[Boltzmann equation in r2SCAN, with Cd's mass set to 24.3] Be3CdTe4 (space group #215), temperature: 300, mass of: Cd, mass: 24.3: off-diagonal share of the phonon thermal conductivity at 300 K from r2SCAN Boltzmann transport with one atomic species assigned a different mass = 0.87 %, four-phonon scattering fraction for heat-carrying modes at 300 K from the Boltzmann transport equation with r2SCAN and an altered atomic mass for one element = 9.7 %, Λ_50 at 300 K (phonon BTE, r2SCAN, mass of one element changed) = 87.5 nm, a-axis lattice thermal conductivity κ_lat at 300 K with mass substitution on one element (r2SCAN, phonon BTE) = 18.11 W/m·K, phonon thermal conductivity along the b axis at T = 300 K from r²SCAN Boltzmann transport calculations with the mass of one atomic species modified = 18.11 W/m·K, κ_ph ∥ c (300 K, phonon BTE, DFT-r2SCAN, modified mass for one element) = 18.11 W/m·K